DFT results

r²SCAN predicts that Ca substituting for Sr (12-fold site) in Sr3Zn2Sn2 (space group C2/m) (1 in 15) has a substitution energy of 0.18 eV. optB88-vdW gives substitutional bismuth on the platinum site in fluorite-type PtAl2 (1 in 16) (remark: doubtful: it includes the strain energy of another functional's geometry) a substitution energy of 3.10 eV. DFT-LDA gives substitutional titanium on the indium site in corundum-type In2S3 (1 in 16) (remark: doubtful: it includes the strain energy of another functional's geometry) a substitution energy of -1.59 eV. HSE gives substitutional phosphorus on the selenium site (site 2 of 2) in Sc4Se3S (space group #65) (1 in 12) a substitution energy of -0.38 eV.